First-principles data

PET-MAD-S 1.6 (machine-learned potential) run on Al₂GaLuS₆ [R3, rhombohedral] finished: VRH shear modulus G = 33.88 GPa, VRH-averaged elastic modulus E = 90.38 GPa, C11 = 147.3 GPa, C12 = 76.06 GPa, C13 = 57.68 GPa, C33 = 140.8 GPa
GGA-PBEsol run on Si₅GeN₈ [Pm, monoclinic], -1.5% uniaxial strain along [100] finished: calculated E_g^dir = 4.134 eV
r²SCAN run on Al3As2Sb [P3m1], +1.5% biaxial strain in the (10-10) plane, other dimensions held (remark: without LO-TO splitting) finished: top zone-centre optical mode = 360 cm⁻¹
GGA-PBEsol run on Sc₂HgNaTe₄ [P4/mmm, tetragonal] finished: heat of formation = -0.82 eV per atom